First-principles data

CaGaAlSe4 in P4/nbm
functional: r2SCAN meta-GGA
ε$_{∞}$ (r2SCAN): 5.80